Q: What does r2SCAN+U give for TlMnCr2O8 [C2/m]?
A: The max. atomic-sphere spin moment ms is 3.29 μ_B.

Task: estimate the r2SCAN result for SrCu₄Ag [#65].
Answer: ωp 5.94 eV, Fermi velocity vF (rms) 7.48 ×10⁵ m/s, ρλ 11.4 ×10⁻¹⁶ Ω m², smallest principal plasma frequency 4.84 eV, maximum Drude plasma frequency 7.23 eV and product of bulk resistivity and mean free path (ρ0λ) along the optimal axis 8.10 ×10⁻¹⁶ Ω m²

Q: What does r2SCAN give for Mo₂Ru₅GaB₂ [#127]?
A: The average interband dielectric loss factor ε″ over the 800–2500 nm band is 36.

Task: estimate the r2SCAN result for Zr₅AuIn₄ [#123].
Answer: density of states at the Fermi level 0.55 per eV per atom

Q: What does r2SCAN+U give for ZnFeF₅ [#2]?
A: The elastic constant C24 is -21.8 GPa, the elastic constant C25 is 3.9 GPa, the elastic constant C26 is -9.3 GPa, the elastic constant C34 is 3.5 GPa, the elastic constant C35 is -14.3 GPa and the elastic constant C36 is -14.8 GPa.

Task: estimate the HSE06 result for C₁₁H₁₆Cl₃N₅Pd [#2].
Answer: calculated energy band gap 3.86 eV

Q: What does r2SCAN give for CaAg₂MgF₆ [#14]?
A: The E(VB) − E(VB−1) is 0.00 eV.

Task: estimate the r2SCAN+U+rVV10 shifted to the HSE06 gap result for AgMnBr₅ [#1].
Answer: calculated absorption edge offset above Eg 0.02 eV, optical absorption edge at 10 μm⁻¹ (direct transitions only) 0.97 eV, direct absorption coefficient at 589 nm 28 per μm and theoretical maximum power conversion efficiency of a 0.5 μm thick solar cell from direct absorption 29.5 %

Q: What does r2SCAN give for MgIrSb [#216]?
A: The average interband dielectric loss factor ε″ over the 800–2500 nm band is 16.

Q: What does r2SCAN shifted to the HSE06 gap give for K2Cd2Ge2O7 [P-31m]?
A: The zero-frequency electronic refractive index is 1.80, the clamped-ion dielectric permittivity ε(∞) is 3.26, the index of refraction at 589 nm is 1.84, the birefringence Δn at long wavelengths is 0.034, the refractive-index anisotropy at 589 nm is 0.036 and the νd is 36.

Task: estimate the r2SCAN result for SrRuO3 [P63mc].
Answer: nearest-neighbour bond length d(Ru–O) 1.98 Å and nearest-neighbour bond length d(Sr–O) 2.57 Å

Q: What does r2SCAN give for CsK₂Au₃ [#123]?
A: The hole eff. mass (ab plane) is 0.18 m_0 and the effective mass of holes in the c direction is 0.15 m_0.

Task: estimate the r2SCAN result for Cr₅Ir [#65].
Answer: imaginary part of the dielectric constant due to interband transitions at 0.5 eV 35, imaginary part of the dielectric constant due to interband transitions at 0.75 eV 33, imaginary part of the dielectric constant due to interband transitions at 1 eV 29, imaginary part of the dielectric constant due to interband transitions at 1.25 eV 30, imaginary part of the dielectric constant due to interband transitions at 1.5 eV 36 and imaginary part of the dielectric constant due to interband transitions at 2 eV 24

Task: estimate the r2SCAN result for Cs2BaCeO4 [P2/m].
Answer: volume 21.5 A^3/atom

Task: estimate the r2SCAN result for RuTa2O7F [Cmmm].
Answer: effective mass of holes in the c direction 0.51 m_0 and mh* along a 6.0 m_0

Q: What does r2SCAN give for Mo₂RuPd [#139]?
A: The Mo 4d partial density of states at the Fermi level per eV per Mo atom is 0.58, the Ru 4d partial density of states at the Fermi level per eV per Ru atom is 0.47 and the Pd 4d partial density of states at the Fermi level per eV per Pd atom is 0.15.